Computed values

- L12 TiPd$_3$, +0.75% isotropic strain within the (111) plane: HSE06 (remark: doubtful: the average over energy may be far from the value at the Fermi level itself, and can even change the other way) density of states N(E) averaged over approximately E$_F$ ± 0.2 eV 0.310 states/eV per atom
- monoclinic BaSrLaHfO$_6$ (Cm): PBEsol density of states N(E) averaged over approximately E$_F$ ± 0.4 eV 0.877 states/eV per atom, highest Γ-point phonon frequency of the simulation cell 680.6 1/cm
- B1 BaO, -2.4% isotropic strain within the (001) plane: PBEsol frequency of the lowest Γ-point optical mode (negative values denote imaginary frequencies) -103.2 1/cm, one-third of the trace of the high-frequency dielectric tensor 4.303, n$_{avg}$ (long-wavelength limit, mean over directions) 2.074, extraordinary minus ordinary refractive index -0.030 [experiment: unstrained BaO (rock-salt, Fm-3m): refractive index = 1.98 (at 589 nm); unstrained BaO (rocksalt, Fm-3m): electronic permittivity = 3.83]
- Li4OCl2 (I4/mmm): SevenNet-0 (machine-learned potential) E$_f$ -1.84 eV per atom
- rhombohedral SiAsH (R3m): r2SCAN+D3(BJ) (remark: doubtful: two programs disagree under rev-vdW-DF2) lattice constant c 14.87 Å
- Sr2WO5 (C2/c), -1.2% biaxial strain in the (001) plane: HSE06 lattice parameter along the a axis 11.24 Å, cell length b 5.633 Å, lattice constant c 7.726 Å, theoretical density 6.311 g/cm3, avg. NN distance r$_{NN}$ 2.037 Å, minimum first-shell distance around W 1.879 Å
- AlB2-type WB$_2$: WC density of states N(E) averaged over approximately E$_F$ ± 0.4 eV 0.432 states/eV per atom
- tetragonal ZrGaAl$_2$ (I4/mmm), under 10 GPa pressure: LDA average volume per atom 15.5 Å³/atom
- cubic Ti$_6$Al$_2$N (Fm$\bar{3}$m): PBEsol bulk elastic modulus 144 GPa
- low cristobalite (SiO$_2$), -0.5% isotropic strain within the (001) plane: HSE06 lattice parameter along the a axis 5.051 Å, lattice constant c 7.081 Å, theoretical density 2.209 g/cm3, avg. NN distance r$_{NN}$ 1.609 Å, minimum first-shell distance around O 1.609 Å, maximum distance from O to its first-shell neighbors 1.609 Å [experiment: unstrained SiO2 (cristobalite, P41212): density = 2.26 g/cm³ (X-ray density, phase in fly ash sintered at 1200 C, X-ray diffraction); unstrained SiO2 (α-cristobalite, P41212): a = 4.957, c = 6.89 Å]
- Be6S5O (P31m), -0.8% biaxial strain in the (0001) plane: PBEsol static dielectric constant 7.8
- rhombohedral Pb$_4$HgSe$_3$Te$_2$ (R3m): PBEsol orientationally averaged effective hole mass (harmonic average) 0.642 m_e
- ZrW2Si2 (P4/mbm): PBEsol C33 278.5 GPa, C44 101.8 GPa, Poisson's ratio from the Hill-averaged bulk and shear moduli 0.364, polycrystalline longitudinal sound velocity 5.113 km/s, aggregate shear-wave velocity V$_S$ 2.365 km/s, elastic Debye temperature θ$_D$ 318.4 K
- trigonal MoTa$_2$V$_3$C$_3$ (P3m1): PET-OMat-S (machine-learned potential) bulk elastic modulus 228 GPa
- CaAuAgIn (F-43m): PET-OMAD-S (machine-learned potential) bulk elastic modulus 69 GPa
- hexagonal Cd$_3$S$_2$Se (P6$_3$mc): BEEF-vdW theoretical bandgap 0.74 eV